SrLaCrO4 (I4mm) (temp. 300 K) was studied in r2SCAN+U, where its frequency below which phonons contribute 50% of κ_L equals 65 cm^-1 and its frequency below which phonons contribute 90% of κ_L equals 348 cm^-1.
K3Y(BO3)2 (Pnnm) (temp. 300 K) was studied in r2SCAN, where its frequency below which phonons contribute 50% of κ_L equals 88 cm^-1 and its frequency below which phonons contribute 90% of κ_L equals 257 cm^-1.
Within r2SCAN+U, LaCrSbO6 (Cc) (at 600 K) is found to have a frequency below which phonons contribute 50% of κ_L of 60 cm^-1 and a frequency below which phonons contribute 90% of κ_L of 222 cm^-1.
ReTeS (F-43m) (temp. 300 K) was studied in r2SCAN, where its frequency below which phonons contribute 50% of κ_L equals 50 cm^-1 and its frequency below which phonons contribute 90% of κ_L equals 96 cm^-1.
AgSc5S8 (F-43m) (temp. 300 K) was studied in r2SCAN, where its frequency below which phonons contribute 50% of κ_L equals 37 cm^-1 and its frequency below which phonons contribute 90% of κ_L equals 151 cm^-1.
Within r2SCAN, CaAu2(SO4)4 (C2/m) (at 300 K) is found to have a frequency below which phonons contribute 50% of κ_L of 50 cm^-1 and a frequency below which phonons contribute 90% of κ_L of 335 cm^-1.
Tm(SeO3)Cl (Pnma) (at 600 K) was studied in r2SCAN, where its frequency below which phonons contribute 50% of κ_L equals 45 cm^-1 and its frequency below which phonons contribute 90% of κ_L equals 174 cm^-1.
Within r2SCAN+rVV10, ordered Sn2Se0.5S2.5 (C2/m) (temp. 300 K) is found to have a frequency below which phonons contribute 50% of κ_L of 38 cm^-1 and a frequency below which phonons contribute 90% of κ_L of 109 cm^-1.
Within r2SCAN, Cu3Cr8SnS16 (R3m) (temp. 300 K) is found to have a frequency below which phonons contribute 50% of κ_L of 53 cm^-1 and a frequency below which phonons contribute 90% of κ_L of 102 cm^-1.
Mn2SnO4 (Imma) (temp. 600 K) was studied in r2SCAN+U, where its frequency below which phonons contribute 50% of κ_L equals 58 cm^-1 and its frequency below which phonons contribute 90% of κ_L equals 159 cm^-1.
ordered Y2Te0.5Se2.5 (C2/m) (temp. 300 K) was studied in r2SCAN+rVV10, where its frequency below which phonons contribute 50% of κ_L equals 46 cm^-1 and its frequency below which phonons contribute 90% of κ_L equals 126 cm^-1.
Within r2SCAN+rVV10, Ca5MnSe6 (C2/m) (temp. 600 K) is found to have a frequency below which phonons contribute 50% of κ_L of 51 cm^-1 and a frequency below which phonons contribute 90% of κ_L of 144 cm^-1.